First-principles data

Task: estimate the PBEsol result for SrV₂PdO₈ [No. 147].
Answer: bulk modulus 40 GPa